First-principles data

We ran DFT-PBEsol on Hf1 O4 Sn1 (010) [P2₁/c, monoclinic] (film thickness 9.6 Å) and found that its CBM depth below vacuum is 5.43 eV.
When 3C-AlN (110) (film thickness 9.3 Å) is calculated with DFT-PBEsol, the CBM depth below vacuum is 3.21 eV. As measured, AlN (phase not stated) has an electron affinity of 1.9 eV (clean surface, approximate).
When Cd5 Hg1 S6 (010) [Cm, monoclinic] (film thickness 18.9 Å) is calculated with DFT (LDA), the CBM depth below vacuum is 4.80 eV.
We ran HSE06@PBE on matlockite-type BaFCl (100) [P4/nmm, tetragonal] (film thickness 4.4 Å) and found that its CBM depth below vacuum is 1.55 eV.
We ran DFT-PBE on a (100) film of SrCdGeTe4 (about 13 Å thick (on the ordered crystal's own axes), with S for the outermost Te) and found that its CBM depth below vacuum is 4.54 eV.
When the (100) surface of GaPO4 [I-4] (9.9 Å film) is calculated with DFT-PBEsol, the CBM depth below vacuum is 5.27 eV.
When B-Ta₂O₅ (001) (film thickness 5.4 Å) is calculated with DFT (LDA), the CBM depth below vacuum is 5.22 eV. Measurements on Ta2O5 (phase not stated) find an electron affinity of 3.3 eV.
When Ge3 Pb1 Si2 Sn6 (100) [C2, monoclinic] (film thickness 13.3 Å) is calculated with DFT-PBE, the CBM depth below vacuum is 4.40 eV.
When a free-standing 2D crystal of Ge1 Se2 Sn1 is calculated with rSCAN (remark: doubtful), the CBM depth below vacuum is 3.60 eV.
When a sheet of PdSeO3 [P21/m] (2 layers) is calculated with rev-vdW-DF2, the CBM depth below vacuum is 4.34 eV.
We ran DFT-PBE on chalcopyrite CuGaSe₂ (110) (film thickness 10.0 Å) and found that its CBM depth below vacuum is 4.25 eV. In the lab, CuGaSe2 (I-42d) shows an electron affinity of 4 eV.
When a sheet of Bi2Te2Se [R-3m] (1 layer) is calculated with HSE06@PBE, the CBM depth below vacuum is 4.27 eV.
When Li2 Nb1 O6 Ta1 (112̄0) [R3̄, rhombohedral] (film thickness 5.2 Å) is calculated with WC (remark: doubtful: the cells may differ in a second way, such as a distortion that only some of them made, so their differences needn't come from the stated change), the CBM depth below vacuum is 3.10 eV.
When gamma-SnF₂ (001) (film thickness 8.2 Å) is calculated with DFT-PBEsol, the CBM depth below vacuum is 2.17 eV.
When a free-standing 2D crystal of Bi1 Sb1 Se3 [R3m, rhombohedral] (thickness 1 layer) is calculated with PBE+D3(BJ) (remark: doubtful), the CBM depth below vacuum is 4.94 eV.
We ran DFT-HSE06 on 3R-YCuO₂ (112̄0) (film thickness 7.0 Å) and found that its CBM depth below vacuum is 1.54 eV.
When rock-salt YN (001) [Fm3̄m, cubic] (film thickness 17.2 Å) is calculated with PW91, the CBM depth below vacuum is 3.04 eV.
We ran revPBE on a sheet of W2S3Se (remark: doubtful) and found that its CBM depth below vacuum is 3.26 eV.
We ran PBEsol+D3 on As1 Ga3 P1 Sb1 (112̄0) [P3m1, trigonal] (film thickness 8.1 Å) and found that its CBM depth below vacuum is 3.94 eV.
We ran DFT-PBE on a free-standing 2D crystal of Mo1 S4 W1 [Pmmn, orthorhombic] (thickness 1 layer) and found that its CBM depth below vacuum is 3.89 eV.
We ran DFT-PBE on As1 Li1 Mg1 (110) [F4̄3m, cubic] (film thickness 8.8 Å) and found that its CBM depth below vacuum is 3.07 eV.
We ran DFT-PBEsol on Ge1 O8 Sn1 Ti2 (010) [Immm, orthorhombic] (film thickness 9.8 Å) and found that its CBM depth below vacuum is 6.40 eV.
When the (001) surface of rutile GeO2 [P42/mnm] (4.3 Å film) is calculated with HSE06@PBE, the CBM depth below vacuum is 5.96 eV.
When a free-standing 2D crystal of Ga6 S1 Se2 Te3 is calculated with rev-vdW-DF2 (remark: doubtful), the CBM depth below vacuum is 4.10 eV.
When a sheet of Ge4H is calculated with optB88-vdW, the CBM depth below vacuum is 4.05 eV.
We ran HSEsol on anatase TiO₂ (100) (film thickness 5.7 Å) and found that its CBM depth below vacuum is 4.34 eV. Measurements on TiO2 (anatase, I41/amd) find an electron affinity of 4.1 eV (conduction band minimum relative to vacuum).
We ran DFT-PBEsol on the (100) surface of HfO2 [Pca21] (7.8 Å film) and found that its CBM depth below vacuum is 3.17 eV. In the lab, HfO2 (phase not stated) shows an electron affinity of 2.5 eV.
We ran HSE06@PBE on a free-standing 2D crystal of Pt1 S4 Sn1 [P2/m, monoclinic] (2-layer stack) and found that its CBM depth below vacuum is 4.64 eV.
We ran DFT-PBEsol on chalcopyrite CuInS₂ (110) (film thickness 5.9 Å) and found that its CBM depth below vacuum is 4.21 eV. Measurements on CuInS2 (chalcopyrite, I-42d) find an electron affinity of 4.04 eV.
We ran DFT-PBE on the (0001) surface of hexagonal Gd2O3 [P-3m1] (17.9 Å film) and found that its CBM depth below vacuum is 2.92 eV. Experimentally, Gd2O3 (Ia-3) has an electron affinity of 2.5 eV.
When O4 Si1 Sn1 (100) [Pmn2₁, orthorhombic] (film thickness 8.9 Å) is calculated with DFT-PBEsol, the CBM depth below vacuum is 5.89 eV.
When cubic Rb₂SnBr₆ (111) (film thickness 19.1 Å) is calculated with DFT-r2SCAN, the CBM depth below vacuum is 4.89 eV.